compound; case; functional; remark; principal ⁵⁹Co hyperfine value (smallest in size) [MHz]; principal ⁵⁹Co hyperfine value (middle in size) [MHz]; principal ⁵⁹Co hyperfine value (largest in size) [MHz]; core-polarization part of the isotropic ⁵⁹Co hyperfine coupling [MHz]
sinoite (disilicon dinitride oxide); Co replacing Si, charge +1, spin 3, about C1 symmetry, nucleus: Co with 1 O at 1.74 Å and 3 N at 1.80 to 1.91 Å, part of the defect and with the most spin; HSE; "transition-metal guests' couplings missed their lab check; the orbital term is left out, and may be large"; -69.5; -114; -127; -127
α-alumina; Co replacing Al, charge +1, spin 1/2, about C3 symmetry, nucleus: Co with 6 O at 1.86 to 1.90 Å, part of the defect and with the most spin; HSE; "transition-metal guests' couplings missed their lab check; the orbital term is left out, and may be large"; 182; -249; -249; -283